Computed values

Ga2In2V [Fmmm, #69] was studied in BEEF-vdW (remark: doubtful: it includes the strain energy of another functional's geometry), where its energy of mixing from VGa4 and VIn4 in the Im-3m structure equals 14.56 meV/atom.